amorphous SiO2 on amorphous InGaZnO4 (model 2), O vacancy with 2 N in place of 2 O beside it (charge +6; 4.0 Å into the amorphous InGaZnO4 from the interface; nearest its centre are N at 1.0 Å, N at 1.0 Å and O at 2.6 Å) in a stack by PBEsol on HSE06 geometries (remark: atoms' shifts narrowly missed their lab check; one small model of the interface; includes a wider rearrangement of the stack; an unsure alignment; atoms move off their sites; the defect has rebonded away from its first site) -> initial-state shift in the 2p binding energy of one zinc atom caused by the defect centered 4.5 Å away 1.39 eV
all-amorphous HfO2-on-In3GaZn2O8 stack, O vacancy with added 2 H (charge +4; at the interface; nearest its centre are O at 1.6 Å, In at 1.7 Å and O at 2.3 Å) in a stack by PBEsol on HSE06 geometries (remark: atoms' shifts narrowly missed their lab check; one small model of the interface; includes a wider rearrangement of the stack; the passivant doesn't stay bonded at the defect) -> initial-state shift in the 2p binding energy of one zinc atom caused by the defect centered 3.7 Å away 1.10 eV, initial-state shift in the 4f binding energy of one hafnium atom caused by the defect centered 3.8 Å away 0.84 eV, initial-state shift in the 2p binding energy of one zinc atom caused by the defect centered 3.9 Å away 0.54 eV, initial-state shift in the 1s binding energy of one oxygen atom caused by the defect centered 4.0 Å away 0.55 eV, initial-state shift in the 4f binding energy of one hafnium atom caused by the defect centered 4.1 Å away 0.80 eV, initial-state shift in the 1s binding energy of one oxygen atom caused by the defect centered 4.9 Å away 0.18 eV
all-amorphous Al2O3-on-InGaZn4O7 stack, O vacancy with added N (charge +4; spin moment 1 μB; 1.7 Å into the amorphous InGaZn4O7 from the interface; nearest its centre are N at 0.0 Å, O at 1.3 Å and O at 1.3 Å) in a stack by PBEsol on HSE06 geometries (remark: atoms' shifts narrowly missed their lab check; one small model of the interface; includes a wider rearrangement of the stack; atoms move off their sites) -> initial-state shift in the 2p binding energy of one zinc atom caused by the defect centered 2.9 Å away 0.74 eV, initial-state shift in the 1s binding energy of one oxygen atom caused by the defect centered 2.9 Å away 0.78 eV, initial-state shift in the 2p binding energy of one zinc atom caused by the defect centered 3.0 Å away 1.12 eV, initial-state shift in the 1s binding energy of one oxygen atom caused by the defect centered 3.0 Å away 0.61 eV, initial-state shift in the 1s binding energy of one oxygen atom caused by the defect centered 3.3 Å away 0.65 eV, initial-state shift in the 2p binding energy of one gallium atom caused by the defect centered 3.3 Å away 0.58 eV
amorphous Al2O3 on amorphous InGaZnO4, O vacancy with added F (charge +1; 6.0 Å into the amorphous InGaZnO4 from the interface; nearest its centre are F at 0.0 Å, Zn at 2.0 Å and In at 2.1 Å) in a stack by PBEsol on HSE06 geometries (remark: atoms' shifts narrowly missed their lab check; one small model of the interface; includes a wider rearrangement of the stack) -> initial-state shift in the 2p binding energy of one zinc atom caused by the defect centered 2.0 Å away 0.47 eV, initial-state shift in the 3d binding energy of one indium atom caused by the defect centered 2.1 Å away 0.25 eV, initial-state shift in the 2p binding energy of one zinc atom caused by the defect centered 2.4 Å away 0.18 eV, initial-state shift in the 3d binding energy of one indium atom caused by the defect centered 2.4 Å away 0.23 eV, initial-state O 1s BE shift due to the defect for the atom with the lower of 2 distinct values 2.5 Å from its center 0.07 eV, initial-state O 1s core-level shift (CLS) in binding energy due to the defect for a single atom at 2.5 Å from its centre (higher in value of 2 inequivalent sites there) 0.13 eV